First-principles data

| compound | symmetry | case | functional | P off-site displacement Δr [angstrom] |
|---|---|---|---|---|
| GaN | - | phosphorus-for-gallium substitution, defect charge of +2 | r2SCAN | 0.00 |
| β-Ga₂O₃ | C2/m, monoclinic | phosphorus-for-oxygen substitution, three-coordinate oxygen site adjoining two Ga-centered tetrahedra, defect charge +1, phosphorus displaced from the site on relaxation | r2SCAN | 0.57 |
| rhombohedral ZnInGaO₄ | R3m, rhombohedral | phosphorus-for-indium substitution, ordered structure, +2 charge state | r2SCAN | 0.02 |